Simulation summary

[WO3(H3SiO4)]⁻ dissolved in water, tetrahedral, singlet, ligand bound by 1 O, protonated at O ×3; ligand, in any protonation state: silicate / ωB97M-V/SMD//B3LYP-D4 with no outer waters / energy of the highest occupied molecular orbital: -10.312 eV / E_LUMO (possibly a diffuse state): 0.597 eV / solvation free energy (continuum model): -324.1 kJ mol⁻¹ / dipole moment (origin at the center of mass): 9.89 D
dissociative electron attachment to gas-phase GeHF2 yielding GeHF⁻ + F / CCSD(T)//ωB97X-D3(BJ) (remark: not checked against measurements) / thermodynamic energy threshold E_thr at 0 K: 2.91 eV
reaction Ru(cymene)(tmm)* → Ru(cyclo[C(CH(CH3)2)CHCHC(CH2)CHCH])(tmm)* + H* on Ru(0001) precovered with 5.0 H per nm², 1.59 nm² cell, cymene: p-cymene, tmm: trimethylenemethane / RPBE//rev-vdW-DF2 (remark: the search may have missed a lower arrangement of the layer; the reactant is unbound in this method, so this means little) / energy barrier for the surface reaction from the adsorbed initial state: 0.30 eV
HfO2 (polar orthorhombic, No. 29) doped with Y and Ta on 6.25% and 6.25% of the cation sites respectively, (001) epitaxial film, +2% biaxial strain, alloy modeled by one Hf28Y2Ta2O64 SQS / PBEsol (remark: not checked against measurements) / average low-frequency dielectric constant at constant strain: 25.8 / low-frequency dielectric constant along the growth direction at constant strain: 25.3 / mean optical dielectric constant: 5.15 / ε_11^S (static, a = long axis): 22.0 / static dielectric constant along b at fixed strain: 30.2 / κ along the polar axis c (static, fixed strain): 25.3
amorphous InGaZnO4 (cooled at 270 K/ps), Ga atom (bonded to 6 O; 3.51 Å from the defect) at an O vacancy holding one H (charge +1; as H on metal; the missing O was bonded to 2 In and 2 Zn; nearest metals Zn at 1.8 Å, Zn at 1.8 Å, In at 2.6 Å, In at 2.7 Å and Ga at 2.8 Å) / r2SCAN (remark: not checked against measurements; a learned potential made the glass; without the cell's charged background, about 0.2 eV higher per unit of positive charge; with the core hole its sign may differ) / initial-state Ga 1s core-level binding energy shift relative to the Ga average in the defect-free film: -0.37 eV / ΔE_B(Ga 1s, initial state) with respect to the same site in the defect-free cell: 0.15 eV
W2NiP3 (C2/m, monoclinic), r2SCAN-optimized geometry with lattice parameters b < c < a / LAK + Boltzmann transport with a constant mean free path (remark: not checked against measurements) / Δρ_⊥/ρ_0 (orbital, averaged over three axes, Bλ = 100 T·nm): 2.4 % / Δρ_⊥/ρ_0 (orbital, averaged over three axes, Bλ = 1000 T·nm): 68 % / longitudinal orbital magnetoresistance Δρ/ρ at Bℓ = 100 T nm, averaged over three axes: 1.6 % / longitudinal orbital magnetoresistance Δρ/ρ at Bℓ = 1000 T nm, averaged over three axes: 34 %
wurtzite-type CoO(0001) surface with a bridging OH coverage of 5.7 nm⁻² (model of the native oxide of Co), reaction Ru(EtCp)2 → C14H17Ru* + H* (by C-H scission, and then H2O leaves to the gas, taking the surface's OH with it; Ru(EtCp)2 = bis(ethylcyclopentadienyl)ruthenium), 1.40 nm² surface unit cell, gas-phase pressure of 10 Pa / transition-state theory on optB88-vdW//r2SCAN+rVV10 (remark: not checked against measurements; other bonds change too; this method nearly closes the oxide's gap) / Arrhenius desorption energy E_des of the gaseous product, T = 250 °C: 1.08 eV / log10[k_des(product) (s⁻¹)] at 250 °C: 7.0
TaSn2 (Fddd), r2SCAN structure, axes a < b < c / r2SCAN+SOC / v_F (Fermi-surface average): 4.74 ×10⁵ m/s
B-Ta2O5, interstitial palladium (Pd_i) / DD-RSH-CAM (remark: a lower state may be missing; a charge may not be stable; this method missed its lab check on levels) / ZPL of the conduction-band-to-defect transition (initial charge state +3): 3.29 eV / reorganization energy for electron capture by the q = +3 defect: 1.48 eV / average phonon energy for electron capture in charge state +3: 77 meV / lower bound on the HR factor for electron capture at charge +3: 19.4 / classical activation energy for non-radiative electron capture by a centre of charge +3: 0.55 eV / PL band maximum ħω_max for radiative capture of a CBM electron in charge state +3: 1.81 eV
the gas-phase dissociative electron attachment e⁻ + SiMe2(nBu) → SiMe2 + nBu⁻ / B2GP-PLYP-D3(BJ)//ωB97X-D3(BJ) (remark: not checked against measurements) / thermodynamic energy threshold E_thr at 0 K: 2.67 eV
Sc-site Mn at the [001] symmetric tilt Σ5 (210) boundary in the L1₂ intermetallic Al3Sc, solute at the most compressed Sc site of the GB, 1 atom per 1.12 nm² / r2SCAN (remark: not checked against measurements) / solute segregation energy, referenced to a substitutional site in bulk Al3Sc (negative values favour segregation): -0.33 eV
baddeleyite (ZrO2), oxygen divacancy (V_O–V_O), charge +1, spin 1/2, on the O site with 4 Zr at a mean 2.21 Å and the O site with 3 Zr at a mean 2.09 Å, about C1 symmetry, nucleus: Zr with 7 O at 2.05 to 2.28 Å, 6.3 Å from the atom with the most spin / r2SCAN on HSE06 geometries (remark: not checked against measurements; the sign means little, as η is near 1) / e²qQ/h (⁹¹Zr): 26.7 MHz
atomic N adsorbed on a free monolayer of MoS2, with one top S in 16 missing, adsorbate density 0.72 nm^-2 / RPBE-D3//r2SCAN+rVV10 (remark: not checked against measurements) / E_ad (negative values indicate attraction to the surface): -5.81 eV / ΔE_ads relative to ½ N2(g): -0.75 eV
monoclinic Ga2O3, chromium incorporated on the gallium sublattice (Cr_Ga), charge +1, spin 1, on the Ga site with 6 O at a mean 2.00 Å, about Cs symmetry, nucleus: Cr with 6 O at 1.85 to 2.02 Å, part of the defect and with the most spin / DD-PBE0 on HSE06 geometries (remark: not checked against measurements) / nuclear quadrupole coupling e²qQ/h of ⁵³Cr: 33.2 MHz
sulfur at the coincidence interface joining Rh(111) to bcc Ta(110), one solute per 0.75 nm² of interface, lattice-matched at 6:5 surface cells with a 19.5° twist, mismatch strain of -0.4% and -2.4% taken up by Ta / PBEsol (remark: the same calculation in r2SCAN missed its lab check; an idealized interface, with no sites tried inside the Ta; the conductor would break within itself first) / Rice-Wang change in work of separation per solute atom, solute on the Ta fracture surface (negative if embrittling): -3.26 eV
amorphous indium gallium zinc oxide with an atomic ratio of In:Ga:Zn = 10:1:1, O atom (bonded to 4 In; 3.57 Å from the defect) at an O vacancy holding one H (charge +1; as H on metal; the missing O was bonded to 3 In; nearest metals In at 2.1 Å, In at 2.3 Å, In at 2.4 Å, In at 2.9 Å and Zn at 3.2 Å) / r2SCAN (remark: not checked against measurements; a learned potential made the glass; without the cell's charged background, about 0.2 eV higher per unit of positive charge; with the core hole its sign may differ) / initial-state O 1s core-level binding energy shift relative to the O average in the defect-free film: 0.40 eV / ΔE_B(O 1s, initial state) with respect to the same site in the defect-free cell: 0.13 eV
gaseous Ag(dmae), name: (2-dimethylaminoethoxo)silver / binary-encounter-Bethe (BEB) theory on Hartree-Fock orbitals with an ωB97M-V threshold (remark: not checked against measurements; Hartree-Fock's electronic state may differ from DFT's) / ⟨σ_ion v⟩ for Maxwellian electrons at kT_e = 2 eV: 7.3e-16 m³/s / ⟨σ_ion v⟩ for Maxwellian electrons at kT_e = 3 eV: 4.6e-15 m³/s / ⟨σ_ion v⟩ for Maxwellian electrons at kT_e = 5 eV: 2.6e-14 m³/s / ⟨σ_ion v⟩ for Maxwellian electrons at kT_e = 10 eV: 1.3e-13 m³/s
amorphous indium gallium zinc oxide with an atomic ratio of In:Ga:Zn = 5:1:3, O atom (bonded to 1 In, 1 Ga and 2 Zn; 3.30 Å from the defect) at an O vacancy holding one H (charge -1; as H on metal; the missing O was bonded to 2 In, 1 Ga and 1 Zn; nearest metals In at 1.8 Å, In at 1.9 Å, In at 2.7 Å, In at 3.3 Å and Ga at 3.6 Å) / r2SCAN (remark: not checked against measurements; a learned potential made the glass; it may ionize in a larger cell; metals trap two of the electrons, and in HSE06 such forms are almost never as stable as charge +1; without the cell's charged background, about 0.2 eV higher per unit of positive charge; with the core hole its sign may differ) / initial-state O 1s core-level binding energy shift relative to the O average in the defect-free film: 0.21 eV / ΔE_B(O 1s, initial state) with respect to the same site in the defect-free cell: -0.05 eV
aqueous species Fe(C2H3N3)(H2O)5³⁺, octahedral, sextet, ligand bound by 1 ring N, protonated at ring N; ligand, in any protonation state: 1,2,3-triazole / ωB97M-V/SMD//B3LYP-D4 with no outer waters / Fe–N(ring) WBI: 0.30 / minimum Fe–water Wiberg bond order: 0.25 / largest Fe–O(water) Wiberg bond index: 0.27
the aqueous reaction H2O + Si(OSiH3)3(OP(O)(OH)2) → Si(OH)(OSiH3)2(OP(O)(OH)2) + SiH3(OH), undissociated molecules at 1 mol/L in pure water, no explicit solvent / PBE0-D3(BJ)/SMD//B3LYP-D4 (remark: checked against only a few measurements) / Δ_rG(25 °C): 1.9 kJ mol⁻¹
Ta(NH)F3* → Ta(NH)F2* + F* on the N-terminated ε-TaN(10-11) surface / harmonic transition-state theory on RPBE//rev-vdW-DF2 (remark: an earlier saddle may be higher) / log10 of the forward rate constant in s⁻¹ at 200 °C: 6.8 / log10 of the forward rate constant in s⁻¹ at 300 °C: 7.9 / log10 of the forward rate constant in s⁻¹ at 400 °C: 8.7 / log10 of the reverse rate constant in s⁻¹ at 300 °C, per site at unit coverages: 3.3
a-SiO2 functionalized with OH at 4.1 groups/nm², C atom (in a molecule with no bond to the surface; bonded to 2 H, N and C; one of 2 alike) of intact adsorbed trimethyl(pyrrolidino)silane, 0.69 nm⁻² coverage / HSE06 ΔSCF on r2SCAN+rVV10 geometries (remark: not checked against measurements; one small patch, and a learned potential made the glass; the surface is metastable, as it has a lower form; at best metastable, as a reacted form is lower) / core-level C 1s binding-energy shift (relative to C bonded to 2 H, N and C in gaseous SiMe3(NC4H8)): 0.06 eV
gaseous Al(CH3CH(CH2)CH3)I2, 10 Pa in 100 Pa of N2 / unimolecular rate theory on ωB97M-V//PBE0-D3(BJ) (remark: this method missed its lab check on main-group rates) / log10 of the total rate of unimolecular breakdown in one step, in s⁻¹, at 100 °C: -3.5 / log10 of the total rate of unimolecular breakdown in one step, in s⁻¹, at 200 °C: -0.1 / log10 of the total rate of unimolecular breakdown in one step, in s⁻¹, at 300 °C: 2.1 / log10 of the total rate of unimolecular breakdown in one step, in s⁻¹, at 400 °C: 3.7 / T at which k_uni,tot = 0.01 s⁻¹ (one-step decomposition): 140 °C
amorphous indium gallium zinc oxide with an atomic ratio of In:Ga:Zn = 5:1:6, O atom (neighbours In at 2.09 Å (which has 4 O), In at 2.15 Å (5 O), In at 2.21 Å (5 O), In at 2.44 Å (6 O); 1.77 Å from the defect) at an O vacancy (charge +2; the missing O was bonded to 4 In; nearest metals In at 1.7 Å, In at 2.1 Å, In at 2.3 Å, In at 2.5 Å and Zn at 3.2 Å) / HSE06 ΔSCF on r2SCAN geometries (remark: not checked against measurements; a learned potential made the glass; includes a lasting rearrangement of the glass; without the cell's charged background, about 0.2 eV higher per unit of positive charge) / O 1s BE shift vs. mean O BE of the defect-free film: 0.46 eV
the first transition state in the aqueous cleavage of the Ga-P bond of Ga(OH)2(H2O)-PH2 (a cluster model of GaP) by acid hydrolysis with H3O⁺, 2 further explicit waters, etchant at 1 mol/L, hydrolysis; at this point: 3 H transfers / B3LYP-D4/C-PCM / r(Ga–P_leaving): 2.350 angstrom / imaginary frequency magnitude: 1136 cm^-1
4H-SiC (P63mc) with B on 6.25% of the Si sites (3.0×10²¹ cm⁻³), periodic array of neutral dopants, site beside 4 C (hexagonal), at the undoped r2SCAN lattice, site symmetry 3m, no spin-orbit coupling / r2SCAN (remark: not checked against measurements; another form is close in energy, and other methods may prefer it) / energy of the lowest split conduction-band-edge level in the doped crystal relative to the undoped edge: 0.142 eV / spectral weight (split conduction band edge, lowest level): 70 % / doping-induced shift of the second-lowest level of the split conduction band edge: 0.461 eV / spectral weight of the second-lowest level formed by splitting of the conduction band edge E_c: 21 % / doping-induced shift of the third-lowest sublevel of the split conduction band edge: 0.502 eV / spectral weight of the third-lowest level into which the conduction band edge splits: 7 %
flake-C10 adsorbed on Ir(111), flake-C10: two fused rings of six bare carbon atoms / rev-vdW-DF2 / shortest C-Ir distance (adsorbate C, surface Ir): 2.00 angstrom / largest C-C bond length inside the adsorbate: 1.52 angstrom
clean α-Al2O3(0001) slab, reacted SiCl4 (split into Cl3Si (on Al and O) and Cl (on Al)), 0.73 nm⁻² coverage / r2SCAN on r2SCAN+rVV10 geometries (remark: other products may be lower) / change in vacuum level on adsorption (after minus before): 0.77 eV
Cl_i in a-In-Zn-O (In:Zn = 5:1), E_F at the CBM, referenced to ½Cl2 / HISS (remark: a learned potential made the glass; not checked against measurements) / formation energy spread (1σ) over sites at charge -1: 0.60 eV
initially bare C-type (bixbyite) Y2O3(111) after 2-for-1 substitution of Cl for O at 6.2 O sites per square nanometer, removal of one surface atom as YCl3(g), surface area of 1.94 nm² per cell / r2SCAN+rVV10 (remark: not checked against measurements; a rebuilt layer, which a real surface needn't reach; an upper bound) / minimum removal energy over the sites sampled, any ligands coming from the surface: 2.40 eV
boundary self-diffusion in fcc Cu along the Σ5 (210)[001] STGB / r2SCAN (remark: this method missed its lab check) / total activation energy for diffusion along [001]: 0.77 eV / total activation energy for diffusion along [1-20]: 0.80 eV / minimum activation energy over directions, referenced to bulk diffusion: -1.19 eV
the gas-phase dissociative electron attachment e⁻ + WOCl4 → WCl4 + O⁻ / r2SCAN-D4//ωB97X-D3(BJ) (remark: not checked against measurements) / thermodynamic energy threshold E_thr at 0 K: 4.88 eV